DFT results

cubic SrTiO3, +1% (001) biaxial strain
functional: DFT-LDA
energy difference ΔE with respect to the unstrained lattice: 2.764 meV atom⁻¹
average in-plane stress (tensile positive): 4.067 GPa

ReNCl4 (I4), +2.4% uniaxial strain along [001], other dimensions held
functional: rev-vdW-DF2
energy difference ΔE with respect to the unstrained lattice: 2.092 meV atom⁻¹
uniaxial stress σ (positive in tension): 1.336 GPa

Ge2SiC (#8), uniaxial [001] strain of +3%
functional: PET-MAD-S 1.6 (machine-learned potential)
energy difference ΔE with respect to the unstrained lattice: 8.511 meV atom⁻¹
uniaxial stress σ (positive in tension): 5.544 GPa

orthorhombic PbCl2, uniaxial [100] strain of -1.6%
functional: r2SCAN meta-GGA
energy difference ΔE with respect to the unstrained lattice: 0.655 meV atom⁻¹
uniaxial stress σ (positive in tension): -0.489 GPa

HfZr3O8 (P-4m2), -3% uniaxial strain along [110]
functional: PET-MAD-S 1.6 (machine-learned potential)
energy difference ΔE with respect to the unstrained lattice: 13.65 meV atom⁻¹
uniaxial stress σ (positive in tension): -12.95 GPa

Pd3CoSe2Te2 (P3m1), +1.2% biaxial strain in the (0001) plane
functional: MACE-MPA-0 (machine-learned potential)
energy difference ΔE with respect to the unstrained lattice: 2.115 meV atom⁻¹
average in-plane stress (tensile positive): 1.465 GPa

SiGe (#12), under biaxial strain of +1.5% in the (100) plane, other dimensions fixed
functional: Tersoff (force field)
energy difference ΔE with respect to the unstrained lattice: 6.190 meV atom⁻¹
average in-plane stress (tensile positive): 3.003 GPa

ZnSiN2 (P3m1), -1.2% biaxial strain in the (0001) plane
functional: PET-OMat-S (machine-learned potential)
energy difference ΔE with respect to the unstrained lattice: 3.621 meV atom⁻¹
average in-plane stress (tensile positive): -4.565 GPa

Ba3Si6N2O12 (P-3), +2% uniaxial strain along [1-100]
functional: PET-MAD-S 1.6 (machine-learned potential)
energy difference ΔE with respect to the unstrained lattice: 2.171 meV atom⁻¹
uniaxial stress σ (positive in tension): 2.519 GPa

Sb4SeTe5 (#1), +1% (010) biaxial strain
functional: DFT-LDA
energy difference ΔE with respect to the unstrained lattice: 1.175 meV atom⁻¹
average in-plane stress (tensile positive): 0.610 GPa

rock-salt InN (#225), -0.75% (001) biaxial strain
functional: GFN1-xTB (tight binding)
energy difference ΔE with respect to the unstrained lattice: 1.409 meV atom⁻¹
average in-plane stress (tensile positive): -2.470 GPa

TiSiO4 (#65), under biaxial strain of +1.5% in the (010) plane, other dimensions fixed
functional: PET-MAD-S 1.6 (machine-learned potential)
energy difference ΔE with respect to the unstrained lattice: 9.731 meV atom⁻¹
average in-plane stress (tensile positive): 11.06 GPa

PbSb2O6 (P-31m), +1.5% biaxial strain in the (11-20) plane, other dimensions held
functional: DFT (PBE)
energy difference ΔE with respect to the unstrained lattice: 3.862 meV atom⁻¹
average in-plane stress (tensile positive): 2.861 GPa

Ta2NbC3 (#71), -3.6% axial strain along [100] at fixed cross-section
functional: MACE-MPA-0 (machine-learned potential)
energy difference ΔE with respect to the unstrained lattice: 31.73 meV atom⁻¹
uniaxial stress σ (positive in tension): -26.03 GPa

Ag3LiS2 (#72), +1.5% axial strain along [100] at fixed cross-section
functional: CHGNet 0.3.0 (machine-learned potential)
energy difference ΔE with respect to the unstrained lattice: 0.363 meV atom⁻¹
uniaxial stress σ (positive in tension): 0.341 GPa

zinc-blende InSb (#216), uniaxial [111] strain of +2.4%
functional: DFT (PBEsol)
energy difference ΔE with respect to the unstrained lattice: 4.072 meV atom⁻¹
uniaxial stress σ (positive in tension): 1.605 GPa